Simulation summary

formula, symmetry, method, result
SbSeCl, "Pnma, orthorhombic", r2SCAN+rVV10, conduction-band effective mass 0.50 m_e
Cs2KGaI4, P2/m, DFT-HSE06, computed bandgap 3.78 eV